Formula & System & Functional & Remark & Result \\
\hline
α-cristobalite SiO2(101) with 4.9 single silanols per nm² & surface O atom (bonded to H and Si, and to Hf of the adsorbate; level with the adsorbate-free surface's top heavy atom) beside the adsorbed product of the step Hf-O-H* + Hf(NMe2)4 → Hf-O-Hf(NMe2)3* + HNMe2 (earlier: HfCl4 binds at O-H and loses Cl as HCl, then H2O replaces the grafted group's Cl with OH, releasing HCl (three times)), coverage 0.61 per nm² & r2SCAN ΔSCF on r2SCAN+rVV10 geometries & its lab check passed, but had no case like this; the product may have lower forms & O 1s binding energy (referenced to the vacuum level of the adsorbate-free surface, calibrated to one measured line) 539.43 eV; O 1s BE shift from the substrate signal 1.46 eV; initial-state O 1s chemical shift referenced to the substrate signal 1.31 eV; final-state contribution to the O 1s core-level shift relative to the substrate peak 0.15 eV \\
hydroxylated ($\bar{1}$11) surface of monoclinic HfO$_2$ with 2.3 terminal and 2.3 bridging OH groups per nm² & surface O atom (bonded to 2 Hf; accepting an H bond from N; 0.7 Å below the adsorbate-free surface's top heavy atom) beside reacted Sn(NMe2)4 (turned into C8H25N4Sn (with H from the slab, on Hf and O)), coverage 0.76 per nm² & r2SCAN ΔSCF on r2SCAN+rVV10 geometries & its lab check passed, but had no case like this; other products may be lower & O 1s binding energy (referenced to the vacuum level of the adsorbate-free surface, calibrated to one measured line) 534.34 eV; O 1s BE shift from the substrate signal -0.87 eV; initial-state O 1s chemical shift referenced to the substrate signal -0.86 eV; final-state contribution to the O 1s core-level shift relative to the substrate peak -0.01 eV \\
amorphous Al2O3 with 7.2 OH per nm² & surface O atom (bonded to 3 Al, and to Zr of the adsorbate; 1.8 Å below the adsorbate-free surface's top heavy atom) beside intact adsorbed ZrCl4, coverage 0.90 per nm² & HSE06 ΔSCF on r2SCAN+rVV10 geometries & its lab check passed, but had no case like this; one small patch, and a learned potential made the glass; the surface is metastable, as it has a lower form; a bond of the surface opens & O 1s binding energy (referenced to the vacuum level of the adsorbate-free surface, calibrated to one measured line) 535.92 eV; O 1s BE shift from the substrate signal -0.07 eV \\